Simulation summary

We ran r2SCAN on orthorhombic Sc$_4$PdAu$_3$ (space group Pmmm) and found that its unscreened free-carrier plasma energy ħω_p is 5.55 eV, its smallest principal Drude plasma energy ħω_p is 5.41 eV, its energy of the lowest plasmon mode is 11.87 eV, its LSPR quality factor −ε′/ε″ (λ = 633 nm) is 0.75, its α$_s$ (opaque sample) is 39 % and its daylight transmission at 10 nm thickness is 63 %.

When rhombohedral Y$_4$NiRu$_2$ (space group R$\bar{3}$m) is calculated with r2SCAN, the unscreened free-carrier plasma energy ħω_p is 3.36 eV, the smallest principal Drude plasma energy ħω_p is 2.97 eV, the energy of the lowest plasmon mode is 11.03 eV, the LSPR quality factor −ε′/ε″ (λ = 633 nm) is 0.20, the α$_s$ (opaque sample) is 42 % and the daylight transmission at 10 nm thickness is 30 %.

We ran r2SCAN on monoclinic RhCu$_5$ (space group C2/m) and found that its unscreened free-carrier plasma energy ħω_p is 4.83 eV, its smallest principal Drude plasma energy ħω_p is 4.48 eV, its LSPR quality factor −ε′/ε″ (λ = 633 nm) is 0.47, its α$_s$ (opaque sample) is 34 %, its daylight transmission at 10 nm thickness is 22 % and its hyperbolic spectral bandwidth Δ(ħω) is 0.00 eV.

When orthorhombic Y$_2$Pt$_2$Al (space group Immm) is calculated with r2SCAN, the unscreened free-carrier plasma energy ħω_p is 4.35 eV, the smallest principal Drude plasma energy ħω_p is 2.64 eV, the energy of the lowest plasmon mode is 13.30 eV, the LSPR quality factor −ε′/ε″ (λ = 633 nm) is 0.34, the α$_s$ (opaque sample) is 40 % and the daylight transmission at 10 nm thickness is 37 %.

We ran r2SCAN on tetragonal Zr$_3$Sn$_2$ (space group P4/mbm) and found that its unscreened free-carrier plasma energy ħω_p is 3.13 eV, its smallest principal Drude plasma energy ħω_p is 2.79 eV, its energy of the lowest plasmon mode is 15.94 eV, its α$_s$ (opaque sample) is 49 %, its daylight transmission at 10 nm thickness is 29 % and its hyperbolic spectral bandwidth Δ(ħω) is 0.00 eV.

We ran r2SCAN on Sc3MgRu2 (space group P4/mmm) and found that its unscreened free-carrier plasma energy ħω_p is 4.69 eV, its smallest principal Drude plasma energy ħω_p is 4.47 eV, its energy of the lowest plasmon mode is 11.75 eV, its α$_s$ (opaque sample) is 44 %, its daylight transmission at 10 nm thickness is 29 % and its hyperbolic spectral bandwidth Δ(ħω) is 0.00 eV.

We ran r²SCAN+rVV10 on monoclinic La$_6$P$_2$TeS$_3$ (space group C2/m) and found that its unscreened free-carrier plasma energy ħω_p is 3.46 eV, its smallest principal Drude plasma energy ħω_p is 2.96 eV, its energy of the lowest plasmon mode is 1.74 eV, its transparency window width above the plasmon energy is 0.00 eV, its α$_s$ (opaque sample) is 53 % and its daylight transmission at 10 nm thickness is 78 %.

We ran r2SCAN on rhombohedral YbPuRu$_2$ (space group R$\bar{3}$m) and found that its unscreened free-carrier plasma energy ħω_p is 3.83 eV, its smallest principal Drude plasma energy ħω_p is 3.69 eV, its energy of the lowest plasmon mode is 16.14 eV, its α$_s$ (opaque sample) is 43 %, its daylight transmission at 10 nm thickness is 20 % and its hyperbolic spectral bandwidth Δ(ħω) is 0.00 eV.

We ran r2SCAN on tetragonal ScPd$_{14}$Cu (space group P4/mmm) and found that its unscreened free-carrier plasma energy ħω_p is 4.84 eV, its smallest principal Drude plasma energy ħω_p is 4.30 eV, its energy of the lowest plasmon mode is 8.05 eV, its LSPR quality factor −ε′/ε″ (λ = 633 nm) is 0.71, its α$_s$ (opaque sample) is 30 % and its daylight transmission at 10 nm thickness is 24 %.

We ran r2SCAN on tetragonal ScRh$_2$Sb (space group P4/mmm) and found that its unscreened free-carrier plasma energy ħω_p is 5.34 eV, its smallest principal Drude plasma energy ħω_p is 3.87 eV, its energy of the lowest plasmon mode is 17.73 eV, its α$_s$ (opaque sample) is 44 %, its daylight transmission at 10 nm thickness is 24 % and its hyperbolic spectral bandwidth Δ(ħω) is 0.00 eV.

We ran r2SCAN on hexagonal Zr$_4$InC$_2$As (space group P$\bar{6}$m2) and found that its unscreened free-carrier plasma energy ħω_p is 3.95 eV, its smallest principal Drude plasma energy ħω_p is 1.89 eV, its energy of the lowest plasmon mode is 18.30 eV, its α$_s$ (opaque sample) is 49 %, its daylight transmission at 10 nm thickness is 29 % and its hyperbolic spectral bandwidth Δ(ħω) is 0.00 eV.

We ran r2SCAN on hexagonal NdPdSb (space group P6$_3$/mmc) and found that its unscreened free-carrier plasma energy ħω_p is 1.86 eV, its smallest principal Drude plasma energy ħω_p is 1.22 eV, its energy of the lowest plasmon mode is 13.32 eV, its α$_s$ (opaque sample) is 51 %, its daylight transmission at 10 nm thickness is 31 % and its hyperbolic spectral bandwidth Δ(ħω) is 0.10 eV.

We ran r2SCAN on hexagonal Zr$_6$PtAl$_2$ (space group P$\bar{6}$2m) and found that its unscreened free-carrier plasma energy ħω_p is 3.85 eV, its smallest principal Drude plasma energy ħω_p is 2.43 eV, its energy of the lowest plasmon mode is 15.57 eV, its α$_s$ (opaque sample) is 43 %, its daylight transmission at 10 nm thickness is 20 % and its hyperbolic spectral bandwidth Δ(ħω) is 0.00 eV.

When tetragonal RuRh$_8$ (space group I4/mmm) is calculated with r2SCAN, the unscreened free-carrier plasma energy ħω_p is 6.69 eV, the energy of the lowest plasmon mode is 9.34 eV, the LSPR quality factor −ε′/ε″ (λ = 633 nm) is 1.1, the α$_s$ (opaque sample) is 16 %, the daylight transmission at 10 nm thickness is 9 % and the hyperbolic spectral bandwidth Δ(ħω) is 0.00 eV.

We ran r2SCAN on orthorhombic Pd$_3$Bi$_2$P (space group Cmcm) and found that its unscreened free-carrier plasma energy ħω_p is 4.04 eV, its smallest principal Drude plasma energy ħω_p is 3.74 eV, its energy of the lowest plasmon mode is 12.27 eV, its LSPR quality factor −ε′/ε″ (λ = 633 nm) is 0.17, its α$_s$ (opaque sample) is 35 % and its daylight transmission at 10 nm thickness is 19 %.

We ran r2SCAN on In7Sn3Bi2 (space group P2/m) and found that its unscreened free-carrier plasma energy ħω_p is 6.99 eV, its smallest principal Drude plasma energy ħω_p is 6.79 eV, its energy of the lowest plasmon mode is 11.98 eV, its LSPR quality factor −ε′/ε″ (λ = 633 nm) is 1.5, its α$_s$ (opaque sample) is 15 % and its daylight transmission at 10 nm thickness is 14 %.

When tetragonal Ca$_2$Pt$_4$ZnAl$_3$ (space group P$\bar{4}$m2) is calculated with r2SCAN, the unscreened free-carrier plasma energy ħω_p is 4.11 eV, the smallest principal Drude plasma energy ħω_p is 3.77 eV, the energy of the lowest plasmon mode is 13.77 eV, the LSPR quality factor −ε′/ε″ (λ = 633 nm) is 0.72, the α$_s$ (opaque sample) is 32 % and the daylight transmission at 10 nm thickness is 31 %.

We ran r2SCAN on tetragonal CaNiIrP$_2$ (space group I$\bar{4}$m2) and found that its unscreened free-carrier plasma energy ħω_p is 3.45 eV, its smallest principal Drude plasma energy ħω_p is 3.03 eV, its energy of the lowest plasmon mode is 17.46 eV, its α$_s$ (opaque sample) is 48 %, its daylight transmission at 10 nm thickness is 33 % and its hyperbolic spectral bandwidth Δ(ħω) is 0.00 eV.

We ran r2SCAN on orthorhombic CaPtGe (space group Pnma) and found that its unscreened free-carrier plasma energy ħω_p is 4.08 eV, its smallest principal Drude plasma energy ħω_p is 3.28 eV, its energy of the lowest plasmon mode is 13.74 eV, its LSPR quality factor −ε′/ε″ (λ = 633 nm) is 0.38, its α$_s$ (opaque sample) is 43 % and its daylight transmission at 10 nm thickness is 47 %.

When orthorhombic Sc$_3$MgO (space group Pmmm) is calculated with r2SCAN, the unscreened free-carrier plasma energy ħω_p is 3.14 eV, the smallest principal Drude plasma energy ħω_p is 2.34 eV, the energy of the lowest plasmon mode is 8.60 eV, the LSPR quality factor −ε′/ε″ (λ = 633 nm) is 0.33, the α$_s$ (opaque sample) is 45 % and the daylight transmission at 10 nm thickness is 34 %.

When hexagonal ZrZnGa (space group P$\bar{6}$m2) is calculated with r2SCAN, the unscreened free-carrier plasma energy ħω_p is 3.94 eV, the smallest principal Drude plasma energy ħω_p is 3.02 eV, the energy of the lowest plasmon mode is 15.86 eV, the α$_s$ (opaque sample) is 49 %, the daylight transmission at 10 nm thickness is 26 % and the hyperbolic spectral bandwidth Δ(ħω) is 0.00 eV.

When tetragonal Au$_8$Sb (space group I4/mmm) is calculated with r2SCAN, the unscreened free-carrier plasma energy ħω_p is 5.99 eV, the smallest principal Drude plasma energy ħω_p is 5.69 eV, the LSPR quality factor −ε′/ε″ (λ = 633 nm) is 1.3, the α$_s$ (opaque sample) is 26 %, the daylight transmission at 10 nm thickness is 32 % and the hyperbolic spectral bandwidth Δ(ħω) is 0.00 eV.

We ran r2SCAN on hexagonal Hf$_6$Sn$_2$As (space group P$\bar{6}$2m) and found that its unscreened free-carrier plasma energy ħω_p is 2.40 eV, its smallest principal Drude plasma energy ħω_p is 1.52 eV, its energy of the lowest plasmon mode is 17.55 eV, its α$_s$ (opaque sample) is 44 %, its daylight transmission at 10 nm thickness is 20 % and its hyperbolic spectral bandwidth Δ(ħω) is 0.00 eV.

We ran r2SCAN on TiCu2Al3 (space group Cmmm) and found that its unscreened free-carrier plasma energy ħω_p is 5.19 eV, its smallest principal Drude plasma energy ħω_p is 3.51 eV, its energy of the lowest plasmon mode is 16.90 eV, its α$_s$ (opaque sample) is 43 %, its daylight transmission at 10 nm thickness is 23 % and its hyperbolic spectral bandwidth Δ(ħω) is 0.00 eV.

We ran r2SCAN on HfPd4Au3 (space group P4/mmm) and found that its unscreened free-carrier plasma energy ħω_p is 4.00 eV, its smallest principal Drude plasma energy ħω_p is 3.10 eV, its α$_s$ (opaque sample) is 40 %, its daylight transmission at 10 nm thickness is 12 %, its hyperbolic spectral bandwidth Δ(ħω) is 0.00 eV and its average interband ε₂ between 800 and 2500 nm is 24.

We ran r²SCAN+rVV10 on monoclinic In$_8$Bi$_3$ (space group C2/m) and found that its unscreened free-carrier plasma energy ħω_p is 6.88 eV, its smallest principal Drude plasma energy ħω_p is 6.69 eV, its energy of the lowest plasmon mode is 11.20 eV, its LSPR quality factor −ε′/ε″ (λ = 633 nm) is 0.96, its α$_s$ (opaque sample) is 18 % and its daylight transmission at 10 nm thickness is 12 %.

When rhombohedral Mg$_2$Co$_3$Cu (space group R$\bar{3}$m) is calculated with r2SCAN, the unscreened free-carrier plasma energy ħω_p is 6.05 eV, the smallest principal Drude plasma energy ħω_p is 5.63 eV, the energy of the lowest plasmon mode is 12.33 eV, the LSPR quality factor −ε′/ε″ (λ = 633 nm) is 0.54, the α$_s$ (opaque sample) is 32 % and the daylight transmission at 10 nm thickness is 29 %.

When TaIr2Ge2 (space group Pnnm) is calculated with r2SCAN, the unscreened free-carrier plasma energy ħω_p is 1.88 eV, the smallest principal Drude plasma energy ħω_p is 0.70 eV, the energy of the lowest plasmon mode is 23.47 eV, the α$_s$ (opaque sample) is 51 %, the daylight transmission at 10 nm thickness is 19 % and the hyperbolic spectral bandwidth Δ(ħω) is 0.14 eV.

We ran r2SCAN on fcc Cu and found that its unscreened free-carrier plasma energy ħω_p is 9.27 eV, its energy of the lowest plasmon mode is 10.51 eV, its threshold photon energy ħω_ib for interband absorption is 1.63 eV, its LSPR quality factor −ε′/ε″ (λ = 633 nm) is 1.1, its α$_s$ (opaque sample) is 19 % and its daylight transmission at 10 nm thickness is 38 %. Experiment gives it a plasma energy of 8.7 eV (Drude fit with constant interband permittivity).

We ran r2SCAN on V4WFe5 (space group P4/mmm) and found that its unscreened free-carrier plasma energy ħω_p is 4.21 eV, its smallest principal Drude plasma energy ħω_p is 3.28 eV, its energy of the lowest plasmon mode is 16.38 eV, its α$_s$ (opaque sample) is 41 %, its daylight transmission at 10 nm thickness is 25 % and its hyperbolic spectral bandwidth Δ(ħω) is 0.00 eV.

We ran r2SCAN on cubic Ta$_6$AlGe (space group Pm$\bar{3}$) and found that its unscreened free-carrier plasma energy ħω_p is 4.29 eV, its energy of the lowest plasmon mode is 20.06 eV, its α$_s$ (opaque sample) is 41 %, its daylight transmission at 10 nm thickness is 16 % and its average interband ε₂ between 800 and 2500 nm is 36.

When orthorhombic Mo$_2$Ni$_6$P$_3$ (space group Pmmn) is calculated with r2SCAN, the unscreened free-carrier plasma energy ħω_p is 2.03 eV, the smallest principal Drude plasma energy ħω_p is 1.86 eV, the energy of the lowest plasmon mode is 23.12 eV, the α$_s$ (opaque sample) is 42 %, the daylight transmission at 10 nm thickness is 22 % and the hyperbolic spectral bandwidth Δ(ħω) is 0.00 eV.